Simulation summary

We ran r2SCAN on orthorhombic Ca3Ag11 in Immm and found that its optical reflectivity R at 450 nm is 73 %, its optical reflectivity R at 550 nm is 78 %, its optical reflectivity R at 633 nm is 80 % and its optical reflectivity R at 650 nm is 81 %.

When orthorhombic SrY2Se3 in Immm is calculated with r2SCAN+rVV10, the optical reflectivity R at 450 nm is 7 %, the optical reflectivity R at 550 nm is 17 %, the optical reflectivity R at 633 nm is 49 % and the optical reflectivity R at 650 nm is 55 %.

When Ba4Pt2I in R-3m is calculated with r2SCAN+rVV10, the optical reflectivity R at 450 nm is 13 %, the optical reflectivity R at 550 nm is 13 %, the optical reflectivity R at 633 nm is 32 % and the optical reflectivity R at 650 nm is 35 %.

We ran r2SCAN on monoclinic Ca4PtZn in C2/c and found that its optical reflectivity R at 450 nm is 61 %, its optical reflectivity R at 550 nm is 71 %, its optical reflectivity R at 633 nm is 71 % and its optical reflectivity R at 650 nm is 71 %.